We ran DD-RSH-CAM on interstitial P in C (space group Fd-3m) and found that its r$_{min}$(P–C), charge state q = +1 is 1.70 Å, its r$_{min}$(P–C), charge state q = 0 is 1.67 Å and its r$_{min}$(P–C), charge state q = -1 is 1.53 Å.